Q: What does HSE give for a (112̄0)-oriented surface of Zr₂MgN (space group R3m, No. 160) (slab thickness = 6.5 Å)?
A: The electronic DOS in a window of about ±0.2 eV centered on the Fermi energy is 0.606 states/eV per atom.

Q: What does TM give for a (010)-oriented surface of Sn₂Pd₂La (space group C2/m, No. 12) (slab thickness = 10.2 Å)?
A: The electronic DOS in a window of about ±0.2 eV centered on the Fermi energy is 0.601 states/eV per atom.

Task: estimate the r²SCAN result for a (010)-oriented surface of SnCuPd₄ (space group C2/m, No. 12) (slab thickness = 4.3 Å) (remark: doubtful).
Answer: electronic DOS in a window of about ±0.2 eV centered on the Fermi energy 0.556 states/eV per atom

Q: What does HSE give for a (010)-oriented surface of MoW₅Ta₆ (space group Immm, No. 71) (slab thickness = 6.8 Å)?
A: The electronic DOS in a window of about ±0.2 eV centered on the Fermi energy is 0.725 states/eV per atom.

Q: What does vdW-DF3-opt2 give for a (010)-oriented surface of Au₆Zr₂Sc (space group C2/m, No. 12) (slab thickness = 23.0 Å)?
A: The electronic DOS in a window of about ±0.2 eV centered on the Fermi energy is 0.490 states/eV per atom.

Task: estimate the r²SCAN result for the (110) surface of Ca5ZnIn4 (space group P4/mmm) (8.0 Å film) (remark: doubtful: the cells may differ in a second way, such as a distortion that only some of them made, so their differences needn't come from the stated change).
Answer: electronic DOS in a window of about ±0.2 eV centered on the Fermi energy 0.661 states/eV per atom

Task: estimate the GGA-PBEsol result for a (10-10) film of Pt3GeBi5 (about 11 Å thick (on the ordered crystal's own axes)).
Answer: electronic DOS in a window of about ±0.2 eV centered on the Fermi energy 0.581 states/eV per atom

Task: estimate the HSE result for the (110) surface of Fe4Pt (space group I4/m) (4.6 Å film).
Answer: electronic DOS in a window of about ±0.2 eV centered on the Fermi energy 0.368 states/eV per atom, DOS spin polarization near E_F -18.38 % and maximum local spin moment 3.399 μ_B

Task: estimate the r²SCAN result for a (100)-oriented surface of WZr₂Ge₂ (space group P4/mbm, No. 127) (slab thickness = 13.6 Å).
Answer: electronic DOS in a window of about ±0.2 eV centered on the Fermi energy 0.614 states/eV per atom

Q: What does r²SCAN give for a (110)-oriented surface of IrGe₂ (space group Fm3̄m, No. 225) (slab thickness = 12.5 Å) (remark: doubtful)?
A: The electronic DOS in a window of about ±0.2 eV centered on the Fermi energy is 0.339 states/eV per atom.

Q: What does GGA-PBEsol give for the (110) surface of Sc4RuPd3 (space group P4/mmm) (4.5 Å film) (remark: doubtful)?
A: The electronic DOS in a window of about ±0.2 eV centered on the Fermi energy is 0.755 states/eV per atom.

Q: What does r²SCAN+D3(BJ) give for a 2D sheet of Ti₂Hf₂Se₅Te₃ (space group Pm, No. 6) (layer count 1)?
A: The electronic DOS in a window of about ±0.2 eV centered on the Fermi energy is 0.280 states/eV per atom.